DFT results

amorphous Ga2O3, one H2O molecule, at one cell's lowest site, centred 1.92 Å from the nearest atom of the undisturbed glass, closest contact H to O 1.38 Å; r²SCAN+rVV10 (remark: not checked against measurements; a learned potential made the glass; for the intact gas, which may also react with the glass); insertion energy (from the gas phase, negative when bound): -1.01 eV; zero-point energy (ZPE) contribution to the energy of solution: 0.07 eV